First-principles data

orthorhombic Ag$_2$SnY$_3$ (space group Cmmm); r²SCAN; total DOS at the Fermi energy calculated with SOC: 0.78 per eV per atom
Ba3Ag2Zn2Sb4 (space group P-3m1); r2SCAN+rVV10; total DOS at the Fermi energy calculated with SOC: 0.04 per eV per atom
monoclinic AlMoW$_3$ (space group C2/m); r²SCAN; total DOS at the Fermi energy calculated with SOC: 0.50 per eV per atom
La2YCoBi (space group P4/mmm); r2SCAN+rVV10; total DOS at the Fermi energy calculated with SOC: 0.78 per eV per atom
orthorhombic Mo$_2$Ni$_3$Pt$_3$ (space group Immm); r²SCAN; total DOS at the Fermi energy calculated with SOC: 0.80 per eV per atom
Ca2AuGa2 (space group C2/m); r²SCAN; total DOS at the Fermi energy calculated with SOC: 0.57 per eV per atom
monoclinic HfN$_4$ScZr$_2$ (space group P2/m); r²SCAN; total DOS at the Fermi energy calculated with SOC: 0.28 per eV per atom; atomization energy per atom with SOC: 7.07 eV atom⁻¹
orthorhombic AmCsCuS$_3$ (space group Cmcm); r2SCAN+rVV10; total DOS at the Fermi energy calculated with SOC: 0.44 per eV per atom
rhombohedral Au$_9$In$_2$Sr (space group R-3m); r²SCAN; total DOS at the Fermi energy calculated with SOC: 0.32 per eV per atom
monoclinic AgCl$_6$PbRb$_2$ (space group P2$_1$/c); r2SCAN+rVV10; total DOS at the Fermi energy calculated with SOC: 0.16 per eV per atom
trigonal AuPd$_2$Sn$_2$ (space group P-3m1); r²SCAN; total DOS at the Fermi energy calculated with SOC: 0.27 per eV per atom
ScPt5P (space group P4/mmm); r²SCAN; total DOS at the Fermi energy calculated with SOC: 0.16 per eV per atom; atomization energy per atom with SOC: 5.60 eV atom⁻¹
monoclinic BiLa$_4$Se$_2$Si (space group P2/m); r2SCAN+rVV10; total DOS at the Fermi energy calculated with SOC: 0.31 per eV per atom
NiSn3 (space group P63/m); r²SCAN; total DOS at the Fermi energy calculated with SOC: 0.35 per eV per atom
Fe2Ni6Pt (space group C2/m); r²SCAN; total DOS at the Fermi energy calculated with SOC: 0.84 per eV per atom; atomization energy per atom with SOC: 4.75 eV atom⁻¹
orthorhombic Ho$_5$NiSb$_2$ (space group Pnma); r2SCAN+rVV10 (remark: 4f levels left out); total DOS at the Fermi energy calculated with SOC: 0.56 per eV per atom